compound  space group  theory  result
monoclinic CsCO₂N₆  P2₁/c  r2SCAN  elastic constant (C44) 3.8 GPa; elastic constant (C55) 3.3 GPa; elastic constant (C66) 9.4 GPa; elastic constant (C15) 1.9 GPa; elastic constant (C25) 1.4 GPa; elastic constant (C35) -1.8 GPa
tetragonal AlAuFe₂  I4/mmm  r2SCAN  absorption of a small sphere in water (400 to 700 nm) 20 μm²/μm³; absorption of a small sphere in water (700 to 1350 nm) 5.5 μm²/μm³
monoclinic IrRh₆Fe₂  C2/m  r2SCAN  elastic constant (C44) 106 GPa; elastic constant (C55) 81.8 GPa; elastic constant (C66) 121 GPa; elastic constant (C15) 2.9 GPa; elastic constant (C25) -2.4 GPa; elastic constant (C35) -4.0 GPa
tetragonal ordered Hf₀.₅Zr₄.₅Zn  P4/mmm  r2SCAN  bulk modulus 96 GPa
monoclinic In₃Hg₂CeBr₆  C2/m  r2SCAN+U  sizes of spin moments (with spin-orbit coupling, Ce) 1.00 μB; net spin moment (with spin-orbit coupling) 0.99 μB per formula unit
monoclinic InIrCa₄  C2/c  r2SCAN  electrons per atom (filled shells, Ir 5d) 8.8; band centre from the Fermi level (filled shells, Ir 5d) -2.14 eV; electrons per atom (filled shells, In 5s) 1.7; band centre from the Fermi level (filled shells, In 5s) -5.26 eV; electrons per atom (filled shells, In 5p) 3.6; band centre from the Fermi level (filled shells, In 5p) -1.15 eV
rhombohedral GdOF  -  r2SCAN  bulk over shear modulus 2.16; longitudinal sound speed 5.43 km/s; transverse sound speed 2.91 km/s; mean sound speed 3.25 km/s; Debye temperature 403 K; minimum lattice thermal conductivity 1.1 W/(m K)
HgScCl3  R-3  r2SCAN+rVV10  energy above hull 91 meV/atom; cohesive energy 3.70 eV/atom; density 3.83 g/cm³; formation energy with spin-orbit coupling -1.900 eV/atom
trigonal GdSmO₂S  P3m1  r2SCAN shifted to the HSE06 gap  refractive index at long wavelengths 2.18; electronic permittivity 4.77; refractive index at 589 nm 2.24; birefringence at long wavelengths 0.004; birefringence at 589 nm 0.003; Abbe number 28
tetragonal Pt₁₄MnCr  P4/mmm  r2SCAN  sizes of spin moments (with spin-orbit coupling, Cr) 3.07 μB; sizes of spin moments (with spin-orbit coupling, Mn) 4.03 μB; net spin moment (with spin-orbit coupling) 1.93 μB per formula unit
monoclinic ZrCr₂Sr₃O₉  C2  r2SCAN+U  hole mass (along b) 1.8 m_e; hole mass (at 14° from [10−1]) 11 m_e
tetragonal Al₃AgPd₁₂  P4/mmm  r2SCAN  interband ε2 (0.5 eV) 119; interband ε2 (0.75 eV) 74; interband ε2 (1 eV) 39; interband ε2 (1.25 eV) 28; interband ε2 (1.5 eV) 23; interband ε2 (2 eV) 21